fluorite-type PtGa2 (Fm-3m, #225), +1% uniaxial strain along [001] by r²SCAN -> resistivity times mean free path, ρλ (in the basal plane) 8.254 10⁻¹⁶ Ω m², resistivity times mean free path, ρλ (along c) 7.810 10⁻¹⁶ Ω m², energy relative to the unstrained cell 0.173 meV/atom, uniaxial stress, positive in tension 0.366 GPa